We ran r2SCAN+rVV10 on rescaled rev-vdW-DF2 geometries on S in-diffusion at Si-terminated NiSi$_{2}$(111) (2.0 S atoms/nm², from the lowest-energy site within 2.58 Å below the surface to the lowest-energy site at a depth of 2.58–5.16 Å) (remark: not checked against measurements; a host atom moved far off its site; metastable, as a structure with a displaced host atom lies lower; a whole plane shifted sideways, so it may depend on the slab's size; not the effective barrier, as the route passes a lower minimum that would trap the atom) and found that its saddle-point energy relative to the initial site, ZPE not included is 1.13 eV.

We ran RPBE on rescaled rev-vdW-DF2 geometries on carbon ingress at the (10$\bar{1}$1) face of ruthenium (1.5 C atoms/nm², from the lowest-energy site within 2.15 Å below the surface to the lowest-energy site at a depth of 2.15–4.3 Å) (remark: not checked against measurements; not the effective barrier, as the route passes a lower minimum that would trap the atom) and found that its saddle-point energy relative to the initial site, ZPE not included is 1.91 eV.

We ran r2SCAN+rVV10 on rescaled rev-vdW-DF2 geometries on P diffusion toward the bulk at the tetragonal WSi$_{2}$(112) surface with Si termination (1.2 P atoms/nm², from the lowest-energy site within 2.15 Å below the surface to the lowest-energy site at a depth of 2.15–4.3 Å) (remark: not checked against measurements; a host atom moved far off its site; metastable, as a structure with a displaced host atom lies over 1 eV lower; the saddle leads to a state with a displaced host atom; not the effective barrier, as the route passes a lower minimum that would trap the atom) and found that its saddle-point energy relative to the initial site, ZPE not included is 2.08 eV.

We ran RPBE on rescaled rev-vdW-DF2 geometries on B in-diffusion at Al-terminated RuAl(100) (1.4 B atoms/nm², from the lowest-energy site within 2.15 Å below the surface to the lowest-energy site at a depth of 2.15–4.3 Å) (remark: not checked against measurements; metastable, as a structure with a displaced host atom lies lower; a lower minimum on the outer side makes the barrier from there higher; not the effective barrier, as the route passes a lower minimum that would trap the atom) and found that its saddle-point energy relative to the initial site, ZPE not included is 0.59 eV.

When F out-diffusion at the Mo/Si-terminated tetragonal MoSi$_{2}$(110) surface (1.9 F per nm², outward diffusion, most stable site at 2.15–4.3 Å depth to most stable site on the surface) is calculated with BEEF-vdW on rescaled rev-vdW-DF2 geometries (remark: not checked against measurements; metastable, as a structure with a displaced host atom lies over 1 eV lower; the saddle leads to a state with a displaced host atom; not the effective barrier, as the route passes a lower minimum that would trap the atom), the saddle-point energy relative to the initial site, ZPE not included is 0.01 eV.

We ran r2SCAN+rVV10 on rescaled rev-vdW-DF2 geometries on outward diffusion of F at the stepped Rh(211) surface (1.4 F atoms/nm², from its most stable site 2.15 to 4.3 Å deep to that up to 2.15 Å deep) (remark: not checked against measurements; the slab may have a lower magnetic state; metastable, as a structure with a displaced host atom lies lower; the saddle leads to a state with a displaced host atom; not the effective barrier, as the route passes a lower minimum that would trap the atom) and found that its saddle-point energy relative to the initial site, ZPE not included is 0.22 eV.

We ran r2SCAN+rVV10 on rescaled rev-vdW-DF2 geometries on P out-diffusion at the Al-terminated γ-TiAl(110) surface (indices of the four-atom cell, 1.5 P atoms/nm², from its most stable site 2.15 to 5 Å deep to that up to 2.15 Å deep) (remark: not checked against measurements; the slab may have a lower magnetic state; metastable, as a structure with a displaced host atom lies over 1 eV lower; a whole plane shifted sideways, so it may depend on the slab's size; not the effective barrier, as the route passes a lower minimum that would trap the atom) and found that its saddle-point energy relative to the initial site, ZPE not included is 1.57 eV.